Computed values

At the DFT (PBE) level, cubic CuIn4GaS8 (copper indium gallium sulfide) [F-43m, no. 216] (biaxial ε∥ = +2%, (111) plane) shows an a of 10.79 Å, a ρ of 4.489 g/cm3, an average nearest-neighbor distance of 2.452 Å, a distance from copper to the closest atom in its first coordination shell of 2.345 Å, a longest Cu–X distance (X = first-shell neighbor) of 2.384 Å and a (111) out-of-plane strain of -1.399 %.